Calculated properties

the tetragonal InRh<sub>2</sub>Hf<sub>2</sub> (100) surface (P4/mbm) (film thickness 7.5 Å) was studied in SevenNet-l3i5 (machine-learned potential), where its surface formation energy equals 1.26 J m-2.